First-principles data

We ran r2SCAN on HSE06 geometries on Hf-site B in monoclinic hafnia (No. 14) (charge 0, spin 1/2, about C1 symmetry, nucleus: O with 3 Hf at 2.11 to 2.23 Å and 1 O at 2.19 Å, with the most spin) and found that its quadrupole coupling eQVzz/h of ¹⁷O is -9.76 MHz and its net spin on the atom (in its Voronoi cell) is 0.617 electrons.